According to r²SCAN, an O vacancy with added H near the interface of Al2O3 on Ge(001) (0.4 Å into the amorphous Al2O3 from interface 1, the upper (001) face of Ge against Al2O3) (remark: one site in one model; includes a wider rearrangement of the stack; its rebonding leaves an atom further out short of a bond; not checked against measurements) has a binding energy of H relative to a free H atom (positive if bound), charge state 0 before and after binding of 2.47 eV.

According to HSE, the Mn–N complex (Mn_Ga–N_i) in wurtzite GaN (No. 186) (charge +1, spin 2, about Cs symmetry, nucleus: Ga with 4 N at 1.93 to 1.96 Å, 3.22 Å from the atom with the most spin, mean of 2 alike) (remark: a state with opposed spins is lower; not HSE06's ground state) has a nuclear quadrupole coupling constant (NQCC) of gallium-69 of -6.42 MHz, a η of 0.31, an atomic spin population (Voronoi partitioning) of 0.009 electrons, a s-projected spin magnetization within the atom's PAW sphere of 0.004 electrons, a site-projected net spin of p character (PAW sphere) of 0.006 electrons and a d-projected spin magnetization within the atom's PAW sphere of 0.002 electrons.

At the r²SCAN on r²SCAN+rVV10 geometries level, a surface Pt atom (bonded to 9 Pt, and to C of the adsorbate; 0.2 Å above the adsorbate-free surface's top heavy atom; one of 2 alike) beside reacted GaEt3 (split into C2H5Ga (on Pt) and 2 × C2H5 (on Pt)) on clean Pt(111) (θ = 0.94 nm⁻²) (remark: other products may be lower) shows a ground-state q_Bader(Pt) of 0.06 e and a final-state Bader charge of Pt, including the core-hole charge of 0.09 e.

According to ωB97M-V/SMD//B3LYP-D4, the second transition state in the aqueous cleavage of the W-O bond of WO2(OH)-OWO2OH (a cluster model of WO3) by acetic acid (3 further explicit waters, etchant at 1 mol/L, a path on which the metal first binds the new group; at this point: H transfer) has a Wiberg index of the scissile W–O bond to the leaving group of 0.54.

According to PBEsol ΔSCF on r²SCAN+rVV10 geometries, a Si atom (in Cl3Si; bonded to 3 Cl, and to 2 Rh of the surface) of the adsorbed product of the step SiCl4 → SiCl3* + Cl* on bare Rh(111) (coverage 1.01 per nm²) (remark: its lab check passed, but had no case like this; the product may have lower forms) has a Si 2p3/2 core-level binding energy relative to E_F (calibrated against one experimental peak) of 101.39 eV.

According to r²SCAN+rVV10 on rev-vdW-DF2 geometries, an ordered monolayer of the aminosilane C10H12F5NSi (O-H* + R-SiMe2(NMe2) → O-SiMe2R* + HNMe2, R = pentafluorophenyl) on hydroxylated α-Al2O3(0001), with 15.3 bridging OH per nm² (2.56 molecules per nm², 2 per cell) (remark: not checked against measurements) has a reaction energy per molecule relative to the uncoated surface and gas-phase molecules (negative = favorable) of -0.34 eV.

According to r²SCAN, an O atom (bonded to 1 Ga and 3 Zn; 2.78 Å from the defect) at an O vacancy with one H 3.4 Å away (charge -1; as H on metal; the missing O was bonded to 3 In and 1 Ga; the metals nearest to the vacant site are Ga at 1.5 Å, Zn at 1.9 Å, Ga at 2.2 Å, Zn at 3.2 Å and Ga at 3.3 Å) in non-crystalline InGaZnO4 (remark: such values missed their lab check; a learned potential made the glass; metals trap two of the electrons, and in HSE06 such forms are almost never as stable as charge +1) has a ¹⁷O C_Q of -3.33 MHz and a quadrupole asymmetry parameter η of 0.70.

At the optB88-vdW//rev-vdW-DF2 level, the reaction Ti(CH3)2Cp2* + H* → Ti(CH3)Cp2* + CH4* on Si-terminated TiSi(210) (axes b < c < a) (remark: this method puts whole depositions too far uphill) shows an energy of reaction with all species adsorbed separately of -0.89 eV.

According to r²SCAN+rVV10, the reaction S-S + HBr → S-Br + H-S of one molecule with one S-S bond in glassy GeS2 (at one 2.06 Å bond picked for a low product, with the attacked S bonded to 1 S and 1 Ge, and the leaving S to 1 S and 1 Ge at an angle of 114° to the bond, with the molecule beside it, before it reacts) (remark: a learned potential made the glass) has an attacked sulfur to leaving sulfur distance of 2.06 Å, a distance between the attacked S and the Br of the molecule of 3.68 Å, a distance between the attacking molecule's bromine and the transferring hydrogen of 1.43 Å and an interatomic distance between the departing S and the migrating H of 5.83 Å.

At the HSE06 on r²SCAN geometries level, a Zn atom (bonded to 4 O; 2.77 Å from the defect) at interstitial H (charge -1; as a hydroxyl; nearest metals Zn at 2.4 Å, In at 2.6 Å, In at 2.7 Å, Zn at 2.8 Å and In at 2.9 Å) in amorphous In-Zn oxide (In:Zn = 2:1) (remark: such values missed their lab check; a learned potential made the glass; it may ionize in a larger cell; metals trap two of the electrons, and in HSE06 such forms are almost never as stable as charge +1; includes a lasting rearrangement of the glass) shows a ⁶⁷Zn quadrupole coupling constant (C_Q) of 23.1 MHz.

According to rev-vdW-DF2, the elementary step Hf(NH2)F* → Hf(NH2)* + F* at the Hf/N-terminated (100) surface of HfN (remark: this method missed its lab check) has a reaction barrier measured from the adsorbed reactant of 1.66 eV.

According to r²SCAN, Ni dopant on the In sublattice at the P-core Lomer dislocation (pure edge) in InP (No. 216) (Burgers vector 1/2⟨110⟩, line along ⟨110⟩, glide plane (001), core structure: 5/7 ring, one defect per 16.7 Å of line) (remark: the crystal between the cell's cores is strongly sheared) has a nearest-neighbor distance of Ni at the dislocation core, charge state -1 of 2.23 Å, a Löwdin atomic charge of Ni at the dislocation core (defect charge state -1) of 0.78 e, a local magnetic moment of Ni at the dislocation core, charge state -1 (Hirshfeld partitioning) of 1.12 Bohr magnetons, a distance from the dislocation core center to the most stable site, q = -1 of 2.4 Å and an excess Voronoi volume, in the undecorated dislocation core, of the lowest-energy site for defect charge -1 of -5.1 %.

At the r²SCAN level, a Zn atom (with a share of the trapped electrons; neighbours O at 1.98 and 1.99 Å; nearest metal Zn at 2.36 Å; 1.65 Å from the defect) at an O vacancy (charge 0; the missing O was bonded to 1 In and 3 Zn; nearest metals Zn at 1.6 Å, Zn at 2.1 Å, Zn at 2.3 Å, In at 2.6 Å and Zn at 3.3 Å) in amorphous In-Zn-O with In:Zn = 1:5 (remark: such values missed their lab check; a learned potential made the glass) shows a ⁶⁷Zn quadrupole coupling constant (C_Q) of 39.5 MHz and a quadrupole asymmetry parameter η of 0.67.

According to PBEsol on r²SCAN geometries, vacancy-mediated migration of Ge in MoP (No. 187) (P sublattice, paired with V_P, rich limits at the elemental references or the onset of spontaneous vacancy formation, other compounds not considered) (remark: the same calculation in r2SCAN missed its lab check; diffusion in real samples may be far faster) has a diffusion activation energy at the equilibrium vacancy concentration under Mo-rich conditions of 3.57 eV and a diffusion activation energy at the equilibrium vacancy concentration under P-rich conditions of 5.09 eV.

According to CCSD(T)//ωB97X-D3(BJ), the gas-phase formation of Hf(PH2)F3 and HF from HfF4 and PH3 by protonolysis (remark: the same calculation in ωB97M-V missed its lab check on transition metals' reaction enthalpies) has an enthalpy of reaction at 298 K of 164.2 kJ/mol.

At the r²SCAN with half a core hole level, an O atom (of a hydroxyl; neighbours Ga at 1.85 Å (which has 4 O), Ga at 2.09 Å (5 O); H at 0.987 Å; 0.99 Å from the defect) at interstitial H (charge +1; as a hydroxyl; nearest metals Ga at 2.3 Å, Ga at 2.4 Å, Ga at 2.6 Å, Zn at 2.6 Å and Zn at 3.0 Å) in amorphous Ga-Zn oxide (Ga:Zn = 2:1) (1 eV broadening, energy scale calibrated to ZnO's measured peak) (remark: not checked against measurements; a learned potential made the glass) shows an O K-edge absorption intensity at the top of peak 1 of 2 (as a cross section) of 0.61 Mb and a cross section at the 2nd of 2 maxima in the O K-edge NEXAFS of 1.57 Mb.

At the r²SCAN on HSE06 geometries level, the In–Ta complex (In_Hf–Ta_Hf) in monoclinic HfO2 (charge +1, spin 1/2, about C1 symmetry, nucleus: In with 7 O at 2.11 to 2.37 Å, part of the defect, 2.2 Å from the atom with the most spin) shows a NQCC of ¹¹⁵In of 98.1 MHz and an atomic spin population (Voronoi partitioning) of -0.004 electrons.

According to GGA-PBEsol, the band of the Hf-O stretch of O bonded to Hf and Si (mixed with the motion of the slab's own bonds; one mode per cell) at the reacting site after the step O-H* + HfCl4 → O-HfCl3* + HCl on OH-terminated Si(111) (one OH per surface Si atom) (computational cell 1.2 nm² in area) (remark: an idealized termination; the product may have lower forms) has an ω_harm of 462 cm⁻¹.

According to RPBE on rescaled rev-vdW-DF2 geometries, substitutional H at a lattice site 2.0 Å below the ferromagnetic Ni(111) surface (H sitting off-center within the vacancy, E_f of the vacancy included) (remark: the same calculation in rev-vdW-DF2 missed its lab check on pure metals) has an E_subst(H_Ni) relative to ½ H2(g) and ferromagnetic Ni(s) of 1.22 eV and an energy change on moving the impurity to this site from an equivalent site 4.0 Å below the surface of -0.20 eV.

At the HSE level, La on Zr's site next to La on Zr's site in monoclinic ZrO2 (P21/c) (charge -1, spin 1/2, about C1 symmetry, nucleus: La with 7 O at 2.21 to 2.54 Å, part of the defect, 2.54 Å from the atom with the most spin) (remark: this charge is never the stable one; the isotropic part lacks core polarization) shows a lanthanum-139 principal hyperfine constant closest to zero of 6.63 MHz, a ¹³⁹La A-tensor principal component (intermediate in magnitude) of 7.24 MHz and a lanthanum-139 principal hyperfine constant A_zz (largest in magnitude) of 48.8 MHz.

According to PBEsol ΔSCF on r²SCAN+rVV10 geometries, a Br atom (bonded to H, and to Si of the surface) of intact adsorbed HBr on β-Si3N4 (10-10) surface without adsorbates (θ = 0.76 nm⁻²) (remark: not checked against measurements; at best metastable, as a reacted form is lower; less sure, as electrons probably drifted into a level that the hole pulls down) has a Br 3d5/2 BE shift (reference: Br attached to H in HBr vapor) of 0.46 eV.

At the r²SCAN level, Ru (No. 225) (pure shear stress on the (001) plane in the [100] direction) (remark: past the first instability in r2SCAN) shows a lowest phonon frequency on a small supercell's q-grid at shear strain γ = 7% (zone-center acoustic modes omitted, negative for an unstable mode) of -2.03 THz, a lowest phonon frequency on a small supercell's q-grid at shear strain γ = 14% (zone-center acoustic modes omitted, negative for an unstable mode) of -4.44 THz and a lowest phonon frequency on a small supercell's q-grid at shear strain γ = 21% (zone-center acoustic modes omitted, negative for an unstable mode) of -5.48 THz.

At the r²SCAN level, the substitutional-interstitial Si-O pair (Si on the Mo site) in Mo (No. 229) (supercell of 108 sites, d_pair = 2.76 Å, no host neighbors in common, CN(O–Mo) = 5) shows a minimum O-Mo distance of 1.94 Å.

According to HSE, carbon at an interstitial site near the interface of nitrided SiO2 with the polar basal faces of 4H-SiC (0.6 Å into the amorphous SiO2 from interface 2, the C face, (000-1), of 4H-SiC against nitrided SiO2, bonded to 2 C at charge +2, bonded to 1 C + 3 Si at charge -2) (remark: one site in one model; its depth differs with its charge) has a net spin moment of the cell at charge -2 of 0.00 Bohr magnetons, a shortest bond length of the C atom, to C, charge state -2 of 1.514 Å and a partial charge of the carbon atom from intrinsic atomic orbitals, charge state -2 of -0.86 e.

According to DD-PBE0 on HSE06 geometries, a Zr-for-La substitution (Zr_La) in hexagonal La2O3 (No. 164) (charge 0, spin 1/2, about Cs symmetry, nucleus: O with 1 Zr at 2.17 Å and 3 La at 2.47 to 2.59 Å, 2.17 Å from the atom with the most spin) (remark: this charge is never the stable one) has an isotropic ¹⁷O hyperfine constant A_iso of -12.1 MHz, a ¹⁷O anisotropic HFCC A_aniso (A∥ = A_iso + 2A_aniso) of -1.59 MHz, a nuclear quadrupole coupling constant of ¹⁷O of -0.66 MHz and an atomic spin population (Voronoi partitioning) of 0.018 electrons.

According to LAK on r²SCAN geometries, an O atom (bonded to 2 In and 1 Ga at 1.85 to 2.20 Å) in amorphous In-Ga-Zn-O (In:Ga:Zn = 10:1:1) (quenched, defect-free, sample ID 7) (remark: such values missed their lab check; a learned potential made the glass) has a ¹⁷O C_Q of 4.76 MHz.

According to PBEsol with a finer k-mesh on r²SCAN+rVV10 geometries, a wurtzite-type Ga0.67Sc0.33N(0001) capacitor with Si-terminated CoSi2(111) electrodes at zero bias (film 8 cation layers thick, zigzag-chain ordering of the rarer cation, CaF2-type CoSi2 coherently strained to the film, abrupt monodomain model) (remark: the same calculation in HSE06 missed its lab check) has an E_C − E_F at the interface that the polarisation points away from of 0.64 eV, an E_C − E_F at the interface that the polarisation points towards of 1.21 eV, a hole barrier height for polarization directed away from the interface of 2.42 eV and a Φ_p (P pointing toward the interface) of 1.85 eV.

At the G0W0@r²SCAN + r²SCAN relaxation energies level, Rh on Li's site in ferroelectric LiNbO3 (R3c) (remark: less sure for a partly filled d or f shell; the host's gap is unsure; not converged with the cell's size; not checked against measurements) shows a transition level ε(3+/2+) measured from the VBM of 1.78 eV.

According to B3LYP-D4/C-PCM with no outer waters, aqueous [Fe(C2H3N3)2(OH)(H2O)3]²⁺ (octahedral, sextet, ligand bound by 2 ring N, protonated at ring N ×2; ligand, in any protonation state: 1,2,4-triazole) has a bond length r(O-H) at the H bearing the most positive charge of 0.972 Å, a zero-point vibrational energy of 553.5 kJ/mol and a coordination number of the Fe center of 6.

According to r²SCAN+rVV10, gold (100) surface, bare before adsorption, with 8.9 × 10¹⁴ S atoms/cm² adsorbed (periodic surface cell, 1.34 nm² in area) (remark: a rebuilt layer, which a real surface needn't reach) has a pre-modification mean Bader charge of surface Au that becomes bonded to 1 added S of 0.01 e, a mean net atomic charge (Bader) after modification, surface Au with 1 added S neighbours of 0.08 e, a mean interatomic distance, prior to modification, along the Au–Au back bonds that stay intact, for surface Au binding 1 added S of 2.896 Å and a mean d(Au–Au) of intact back bonds, post-modification, surface Au with 1 added S of 2.932 Å.

According to r²SCAN on HSE06 geometries, the N–P complex (N_O–P_Si) in HfSiO4 (No. 141) (charge +1, spin 1/2, about Cs symmetry, nucleus: Hf with 7 O at 2.11 to 2.42 Å and 1 N at 2.32 Å, 2.32 Å from the atom with the most spin) has an atomic spin population (Voronoi partitioning) of -0.011 electrons.

At the HSE06 on r²SCAN geometries level, an O atom (bonded to 2 In and 1 Ga; 2.91 Å from the defect) at an O vacancy holding two H (charge +2; as one H on metal and a hydroxyl; the missing O was bonded to 2 In and 1 Ga; nearest metals Ga at 1.9 Å, In at 2.7 Å, Ga at 3.0 Å, Ga at 3.2 Å and In at 3.4 Å) in amorphous In-Ga oxide (In:Ga = 1:2) (remark: such values missed their lab check; a learned potential made the glass) shows a ¹⁷O C_Q of 6.17 MHz.